With r²SCAN, we obtain for Ga2S2Te (I4_1md) (under biaxial strain of -1% in the (110) plane) (remark: doubtful) a hole effective mass (harmonic mean over directions) of 1.512 m0.
Calculations on Rb3AgH4 (Imm2) with r²SCAN (remark: doubtful) yield a hole effective mass (harmonic mean over directions) of 1.258 m0.
With r²SCAN, we obtain for UCd2O5 (C2/c) (+1% biaxial strain in the (001) plane) a hole effective mass (harmonic mean over directions) of 2.208 m0, a strain energy per atom of 0.890 meV atom⁻¹ and an avg. in-plane stress (+ = tension) of 0.983 GPa.
With HSE06+D3, we obtain for BiS2 (C2/m) (remark: doubtful) a hole effective mass (harmonic mean over directions) of 0.410 m0.
Calculations on CuInW2O8 (C2/c) with r²SCAN yield a hole effective mass (harmonic mean over directions) of 1.885 m0.
With rev-vdW-DF2, we obtain for Li2GeCl4 (I4/mmm) (on the lattice of Li2GeBr4) a hole effective mass (harmonic mean over directions) of 0.334 m0.
With LDA (VWN), we obtain for rock-salt RbF (remark: doubtful) a hole effective mass (harmonic mean over directions) of 2.724 m0.
Calculations on C56H62Ge2 (P-1) with SCAN+rVV10 yield a hole effective mass (harmonic mean over directions) of 0.833 m0.
With HSE06+D3, we obtain for hexachlorobenzene (C6Cl6) (remark: doubtful) a hole effective mass (harmonic mean over directions) of 3.487 m0.
Calculations on Rb2CsNbO4 (Aem2) with LDA yield a hole effective mass (harmonic mean over directions) of 2.815 m0.
With r2SCAN+SOC, we obtain for Li10SnP2S12 (P4_2mc) a hole effective mass (harmonic mean over directions) of 2.887 m0.
With rMS-RPBEl, we obtain for MgCdS2 (P3m1) a hole effective mass (harmonic mean over directions) of 0.580 m0.
Calculations on SnGeSi4 (Cm) with MS1 yield a hole effective mass (harmonic mean over directions) of 0.205 m0.
Calculations on TiSiC2 (P6_3mc) with GGA-PBEsol yield a hole effective mass (harmonic mean over directions) of 0.736 m0.
Calculations on Ge4S3Te (C2/m) with r²SCAN (remark: doubtful: the gap is so narrow that the bands may be inverted) yield a hole effective mass (harmonic mean over directions) of 0.041 m0.
Calculations on Ba2Sr4N3H3 (C2/m) (+1% biaxial strain in the (010) plane) with HSE03 (remark: doubtful) yield a hole effective mass (harmonic mean over directions) of 1.808 m0.
Calculations on Hf3SnO8 (R-3m) (pressure: 15 GPa) with WC yield a hole effective mass (harmonic mean over directions) of 0.882 m0.
Calculations on PbMgSn2SeS3 (Cm) with LDA yield a hole effective mass (harmonic mean over directions) of 0.178 m0.
Calculations on Ba2BiTaO6 (C2/m) (-3% uniaxial strain along [010]) with r²SCAN (remark: doubtful) yield a hole effective mass (harmonic mean over directions) of 0.416 m0.
With r2SCAN+D3(BJ), we obtain for W2MoSe6 (P-6m2) (at 1 GPa) a hole effective mass (harmonic mean over directions) of 0.870 m0.
With LDA, we obtain for Mg2TaN3 (C2/c) (uniaxial ε_[010] = +1.5%, ε⊥ = 0) a hole effective mass (harmonic mean over directions) of 0.598 m0.
Calculations on TiAgF6 (P-1) with GGA-PBEsol (remark: doubtful: the gap is so narrow that the bands may be inverted) yield a hole effective mass (harmonic mean over directions) of 1.836 m0.
With r2SCAN+D3(BJ), we obtain for C6H2F4O2 (P2_1/c) (pressure: 1.5 GPa) (remark: doubtful) a hole effective mass (harmonic mean over directions) of 6.666 m0.
With GGA-PBEsol, we obtain for Nb3SbO8F4 (Pmm2) (remark: doubtful) a hole effective mass (harmonic mean over directions) of 1.715 m0.